{"compound": "a C dangling bond (backed by three Si) with added H near the interface of SiO2 on the polar faces of 4H-SiC (model 2)", "system": "0.9 Å into the 4H-SiC from interface 2, the C face, (000-1), of 4H-SiC against SiO2", "method": "hybrid DFT (HSE06)", "remark": "one site in one model; shallow levels aren't counted; a lower structure may be missing", "charge state stable throughout the bandgap of 4H-SiC [e]": 0.00}